DFT results

r2SCAN+rVV10 gives (cyclopentadienyl)tris(dimethylamido)zirconium adsorbed on a full inhibitor layer of aniline (bound by aniline + OH* → C6H6N* + H2O; 4.2 per nm²) on amorphous HfO2 with 6.7 OH per 100 Å² of surface (A = 1.19 nm² per cell) (remark: not checked against measurements; one patch of a glass that a learned potential made) a non-dissociative adsorption energy (negative if bound) of -0.74 eV.